C at the Σ9 (221)[1-10] symmetric tilt grain boundary in fcc Rh, interstitial, 1.15 solute atoms per nm²
functional: r²SCAN
minimum C-Rh internuclear distance: 1.98 angstrom
Bader charge on the carbon solute: -0.51 e
GB expansion along the plane normal, referenced to the clean GB: 0.05 angstrom